{"compound": "Na2Ca2MgCo2Si2", "space_group": "I4mm", "method": "r²SCAN+rVV10", "density [g/cm³]": 2.63, "energy above competing phases [meV/atom]": 47, "cohesive energy [eV/atom]": 3.42, "states at Fermi level [per eV per atom]": 0.54}
{"compound": "Mg₄Ta₃Mo₆Ga₂C₆", "space_group": "C2/m", "method": "r²SCAN", "density [g/cm³]": 8.02, "energy above competing phases [meV/atom]": 45, "cohesive energy [eV/atom]": 5.77, "states at Fermi level [per eV per atom]": 0.44}
{"compound": "MgCdZn₂Be₄Te₈", "space_group": "P1", "method": "r²SCAN", "density [g/cm³]": 5.15, "energy above competing phases [meV/atom]": 26, "cohesive energy [eV/atom]": 2.99}
{"compound": "Sc₂O₃", "space_group": "C2/m", "method": "r²SCAN", "density [g/cm³]": 3.81, "cohesive energy [eV/atom]": 7.09, "lab value": "Sc2O3 (Ia-3): cohesive energy 7.07 eV per atom (heats of formation); Sc2O3 (cubic, Ia-3): density 3.86 g/cm³ (293 K)"}
{"compound": "CeZr₂N₄", "space_group": "Pnma", "method": "r²SCAN", "density [g/cm³]": 6.77, "energy above competing phases [meV/atom]": 52, "cohesive energy [eV/atom]": 6.64}
{"compound": "Mg₂HfZrO₆", "space_group": "R3", "method": "r²SCAN", "density [g/cm³]": 6.02, "energy above competing phases [meV/atom]": 40, "cohesive energy [eV/atom]": 6.66}
{"compound": "Mo6Se7", "space_group": "R3", "method": "r²SCAN", "density [g/cm³]": 6.28, "energy above competing phases [meV/atom]": 154, "cohesive energy [eV/atom]": 4.41, "states at Fermi level [per eV per atom]": 0.77}
{"compound": "sillenite-type Bi₁₂AlO₂₀", "method": "r²SCAN+rVV10", "density [g/cm³]": 9.40, "energy above competing phases [meV/atom]": 27, "cohesive energy [eV/atom]": 4.23, "states at Fermi level [per eV per atom]": 0.37}
{"compound": "RbTi₃N₄", "space_group": "R3̄m", "method": "r²SCAN", "density [g/cm³]": 5.12, "energy above competing phases [meV/atom]": 47, "cohesive energy [eV/atom]": 5.71, "states at Fermi level [per eV per atom]": 0.32}
{"compound": "Ti₈CrB₁₈", "space_group": "P6/mmm", "method": "r²SCAN", "density [g/cm³]": 4.60, "energy above competing phases [meV/atom]": 10, "cohesive energy [eV/atom]": 6.66, "states at Fermi level [per eV per atom]": 0.21}
{"compound": "Pt2GaGe", "space_group": "P21", "method": "r²SCAN", "density [g/cm³]": 14.13, "energy above competing phases [meV/atom]": 193, "cohesive energy [eV/atom]": 4.95, "states at Fermi level [per eV per atom]": 0.30}
{"compound": "KSc₂Sb₂", "space_group": "I4/mmm", "method": "r²SCAN+rVV10", "density [g/cm³]": 3.75, "energy above competing phases [meV/atom]": 134, "cohesive energy [eV/atom]": 3.80, "states at Fermi level [per eV per atom]": 0.27}
{"compound": "Ca₄PrTb₃Al₄Te₁₆", "space_group": "P1", "method": "r²SCAN+rVV10", "density [g/cm³]": 4.91, "energy above competing phases [meV/atom]": 24}
{"compound": "Ni5Au4Ga6", "space_group": "I4/mmm", "method": "r²SCAN", "density [g/cm³]": 12.17, "energy above competing phases [meV/atom]": 62, "cohesive energy [eV/atom]": 3.84, "states at Fermi level [per eV per atom]": 0.36}
{"compound": "RbNaNi₂Rh₂AlSi₃", "space_group": "Pmm2", "method": "r²SCAN+rVV10", "density [g/cm³]": 4.95, "cohesive energy [eV/atom]": 4.59, "states at Fermi level [per eV per atom]": 0.556}
{"compound": "HgCd₂F₆", "space_group": "P3̄m1", "method": "r²SCAN+rVV10", "density [g/cm³]": 7.51, "energy above competing phases [meV/atom]": 5, "cohesive energy [eV/atom]": 3.20}